First-principles data

## ZnAl3 [R-3m]
r2SCAN results
a-axis plasma energy: 11 eV
c-axis plasma frequency: 11 eV

## Ag2MgP2S6 [C2/c]
HSE06 results
electronic contribution to the dielectric constant: 5.22
index of refraction (n): 2.29
birefringence: 0.413
sub-bandgap reflectance: 0.153
α_el: 33.1 Å³ per formula unit